free-standing monolayer 1H-MoS₂ with one Re_Mo substitutional defect and one adsorbed Y atom, relaxed adsorption geometry by r²SCAN+rVV10 → Y Bader charge 1.77 e, Hirshfeld magnetic moment of Y 0.00 μ_B, net magnetic moment (spin) 0.0 μ_B, r_min(Y–S) 2.42 Å, r_min(Y–Re) 2.98 Å
bixbyite Y₂O₃, Cu dopant on an Y site (Cu_Y), charge -2, on the Y site with 6 O at 2.25 to 2.33 Å, atom: Y with 6 O at 2.15 to 2.36 Å, 3.5 Å from the defect by r²SCAN → ground-state partial charge on yttrium from Bader analysis 2.20 e, Bader charge difference Δq of Y (defective minus pristine crystal) -0.01 e